First-principles data

splitting of Al(CH3)3Cl* into co-products Al(CH3)2Cl* and CH3* on the (111) face of nickel; harmonic transition-state theory on r2SCAN+rVV10//rev-vdW-DF2 (remark: the same calculation in rev-vdW-DF2 missed its lab check on barriers; a bond is so stretched that an adsorbate may be little more than its pieces; only an estimate, as no saddle converged); decadic logarithm of the forward rate coefficient in s⁻¹ at 200 °C: 12.6; decadic logarithm of the forward rate coefficient in s⁻¹ at 300 °C: 12.6; decadic logarithm of the forward rate coefficient in s⁻¹ at 400 °C: 12.6
the reaction Ir(hfac)(CO)2* → Ir(hfac)(CO)* + CO* on Ir(211) precovered with 7.7 CO per nm², 1.82 nm² cell, hfac: hexafluoroacetylacetonate; harmonic transition-state theory on optB88-vdW//rev-vdW-DF2 (remark: the same calculation in rev-vdW-DF2 missed its lab check on clean surfaces' barriers; it may split as it lands; may be too fast, as any rise to the separated fragments isn't counted); decadic logarithm of the forward rate coefficient in s⁻¹ at 200 °C: 10.7; decadic logarithm of the forward rate coefficient in s⁻¹ at 300 °C: 11.1; decadic logarithm of the forward rate coefficient in s⁻¹ at 400 °C: 11.4
reaction Al(N(CH3)2)Cl* → Al(N(CH3)2)* + Cl* on Al/Cu-terminated η2-CuAl(001) (axes b < c < a); harmonic transition-state theory on r2SCAN+rVV10//rev-vdW-DF2 (remark: the same calculation in rev-vdW-DF2 missed its lab check on barriers); decadic logarithm of the forward rate coefficient in s⁻¹ at 200 °C: 3.9; decadic logarithm of the forward rate coefficient in s⁻¹ at 300 °C: 5.4; decadic logarithm of the forward rate coefficient in s⁻¹ at 400 °C: 6.4; base-10 logarithm of the per-site reverse rate constant in s⁻¹ at 300 °C and unit coverages: 7.5
MoO2F2* → MoOF2* + O* on Mo(110) precovered with 10.7 Si/nm², slab area 1.12 × 10⁻¹⁴ cm² per cell; harmonic transition-state theory on rev-vdW-DF2 (remark: this method missed its lab check on clean surfaces' barriers; the surface itself rearranges; an adsorbed state may be short-lived; the barrier may be too high, as the path starts above the reactants' lowest state; may be too fast, as any rise to the separated fragments isn't counted); decadic logarithm of the forward rate coefficient in s⁻¹ at 200 °C: 1.3; decadic logarithm of the forward rate coefficient in s⁻¹ at 300 °C: 3.4; decadic logarithm of the forward rate coefficient in s⁻¹ at 400 °C: 4.8
the reaction SiF3CH3* → CH3* + SiF3* on Si-terminated HfSi(210) (axes b < c < a); harmonic transition-state theory on optB88-vdW//rev-vdW-DF2 (remark: the same calculation in rev-vdW-DF2 missed its lab check on barriers); decadic logarithm of the forward rate coefficient in s⁻¹ at 200 °C: 1.0; decadic logarithm of the forward rate coefficient in s⁻¹ at 300 °C: 2.8; decadic logarithm of the forward rate coefficient in s⁻¹ at 400 °C: 4.1; base-10 logarithm of the per-site reverse rate constant in s⁻¹ at 300 °C and unit coverages: 5.7; log₁₀ of the surface reaction probability per collision from the gas phase at 300 °C: -7.8
formation of CH2CH2I* and H* from CH3CH2I* on the Rh(111) slab with EtCp preadsorbed at a surface density of 1.9 nm⁻², slab area 1.57 × 10⁻¹⁴ cm² per cell; harmonic transition-state theory on RPBE//rev-vdW-DF2 (remark: the barrier may be too high, as the path starts above the reactants' lowest state; only an estimate, as no saddle converged; may be too fast, as any rise to the separated fragments isn't counted; a reactant or product has no intact minimum; further bonds break past the saddle); decadic logarithm of the forward rate coefficient in s⁻¹ at 200 °C: -3.1; decadic logarithm of the forward rate coefficient in s⁻¹ at 300 °C: -0.4; decadic logarithm of the forward rate coefficient in s⁻¹ at 400 °C: 1.5
the reaction SiHCl3* → SiCl3* + H* on Si-terminated PtSi(011) (axes b < a < c) precovered with 5.1 F per nm², 1.58 nm² cell; harmonic transition-state theory on rev-vdW-DF2 (remark: this method missed its lab check on clean surfaces' barriers; may be too fast, as any rise to the separated fragments isn't counted); decadic logarithm of the forward rate coefficient in s⁻¹ at 200 °C: 3.6; decadic logarithm of the forward rate coefficient in s⁻¹ at 300 °C: 5.0; decadic logarithm of the forward rate coefficient in s⁻¹ at 400 °C: 6.0; log10 γ (reaction probability per gas-phase collision with the surface, no blocking by the layer, 300 °C): -8.5
step Ru(1,3-CHD)(CO)3* ⟶ Ru(CO)3* + 1,3-CHD* on the (10-15) surface of Ru, chd: 1,3-cyclohexadiene; harmonic transition-state theory on RPBE//rev-vdW-DF2 (remark: the barrier may be far too high, as the path may not begin at the reactant's lowest pose; it probably has a faster way to split; DFT didn't follow the whole path); decadic logarithm of the forward rate coefficient in s⁻¹ at 200 °C: -1.9; decadic logarithm of the forward rate coefficient in s⁻¹ at 300 °C: 0.5; decadic logarithm of the forward rate coefficient in s⁻¹ at 400 °C: 2.2
reaction MoH2Cp2* → MoH2(cyclo[CCHCHCHCH])(Cp)* + H* on Si-terminated tetragonal MoSi2(112) precovered with 19.4 Mo per nm², slab area 1.65 × 10⁻¹⁴ cm² per cell; harmonic transition-state theory on rev-vdW-DF2 (remark: this method missed its lab check on clean surfaces' barriers; an adsorbate's ring lies on the surface, and has nearly left its metal; an adsorbed state may be short-lived; may be too fast, as any rise to the separated fragments isn't counted); decadic logarithm of the forward rate coefficient in s⁻¹ at 200 °C: 10.0; decadic logarithm of the forward rate coefficient in s⁻¹ at 300 °C: 10.4; decadic logarithm of the forward rate coefficient in s⁻¹ at 400 °C: 10.8
decomposition of chemisorbed or physisorbed CH3NCH2 to surface-bound CH3NCH and H on Co/Si-terminated CoSi2(110); harmonic transition-state theory on rev-vdW-DF2 (remark: this method missed its lab check on barriers); decadic logarithm of the forward rate coefficient in s⁻¹ at 200 °C: 8.5; decadic logarithm of the forward rate coefficient in s⁻¹ at 300 °C: 9.3; decadic logarithm of the forward rate coefficient in s⁻¹ at 400 °C: 9.9; base-10 logarithm of the per-site reverse rate constant in s⁻¹ at 300 °C and unit coverages: 9.5; log₁₀ of the surface reaction probability per collision from the gas phase at 300 °C: 0.0
reaction Pt(CH3)3(Cp)* + O* → Pt(CH3)3* + cyclo[CH(O)CHCHCHCH]* on Pt(111); harmonic transition-state theory on r2SCAN+rVV10//rev-vdW-DF2 (remark: the same calculation in rev-vdW-DF2 missed its lab check on barriers; only an estimate, as no saddle converged); log10 of the forward rate constant in s⁻¹ at 200 °C, per site at unit coverages: 7.2; log10 of the forward rate constant in s⁻¹ at 300 °C, per site at unit coverages: 8.4; log10 of the forward rate constant in s⁻¹ at 400 °C, per site at unit coverages: 9.2; base-10 logarithm of the per-site reverse rate constant in s⁻¹ at 300 °C and unit coverages: -11.2
Ni(CH2CHCH2)2* dissociation to Ni(CH2CHCH2)(CH2CCH2)* + H* on the (111) face of Si-terminated NiSi2 carrying 5.2 CH2CHCH2 per nm², slab area 1.15 × 10⁻¹⁴ cm² per cell; harmonic transition-state theory on RPBE//rev-vdW-DF2 (remark: the surface itself rearranges; it may split as it lands; the layer has a lower arrangement that the search missed; the search may have missed a lower arrangement of the layer; may be too fast, as any rise to the separated fragments isn't counted; the reactant is unbound in this method, so this means little); decadic logarithm of the forward rate coefficient in s⁻¹ at 200 °C: -27.3; decadic logarithm of the forward rate coefficient in s⁻¹ at 300 °C: -20.6; decadic logarithm of the forward rate coefficient in s⁻¹ at 400 °C: -15.9
Ta(CH3O)4(NH3)* dissociation into Ta(CH3O)4* + NH3* on the nitrogen-terminated (10-11) surface of ε-TaN; harmonic transition-state theory on rev-vdW-DF2 (remark: this method missed its lab check on barriers); decadic logarithm of the forward rate coefficient in s⁻¹ at 200 °C: 7.6; decadic logarithm of the forward rate coefficient in s⁻¹ at 300 °C: 8.8; decadic logarithm of the forward rate coefficient in s⁻¹ at 400 °C: 9.7; base-10 logarithm of the per-site reverse rate constant in s⁻¹ at 300 °C and unit coverages: -1.6
reaction cyclo[C(CH3)(NCH3)N(CH3)SiH2]* → SiH2N(C(CH3)(NCH3))(CH3)* on Ni/Si-terminated NiSi(010) (axes b < a < c); harmonic transition-state theory on RPBE//rev-vdW-DF2 (remark: a bond is so stretched that an adsorbate may be little more than its pieces; the barrier may be far too high, as the path may not begin at the reactant's lowest pose; the path may not begin at the reactant's pose); decadic logarithm of the forward rate coefficient in s⁻¹ at 200 °C: 10.0; decadic logarithm of the forward rate coefficient in s⁻¹ at 300 °C: 10.6; decadic logarithm of the forward rate coefficient in s⁻¹ at 400 °C: 11.0
decomposition of chemisorbed or physisorbed HfNF2 to surface-bound HfNF and F on Hf/N-terminated HfN(100); harmonic transition-state theory on optB88-vdW//rev-vdW-DF2 (remark: the same calculation in rev-vdW-DF2 missed its lab check on barriers); decadic logarithm of the forward rate coefficient in s⁻¹ at 200 °C: 1.3; decadic logarithm of the forward rate coefficient in s⁻¹ at 300 °C: 3.4; decadic logarithm of the forward rate coefficient in s⁻¹ at 400 °C: 4.8; base-10 logarithm of the per-site reverse rate constant in s⁻¹ at 300 °C and unit coverages: 5.1
the reaction TaCl5* → TaCl4* + Cl* on Al-terminated Al3Ta(110) precovered with 4.3 I per nm², 1.4 nm² cell; harmonic transition-state theory on RPBE//rev-vdW-DF2 (remark: the reactant is unbound in this method, so this means little); decadic logarithm of the forward rate coefficient in s⁻¹ at 200 °C: -0.2; decadic logarithm of the forward rate coefficient in s⁻¹ at 300 °C: 2.1; decadic logarithm of the forward rate coefficient in s⁻¹ at 400 °C: 3.7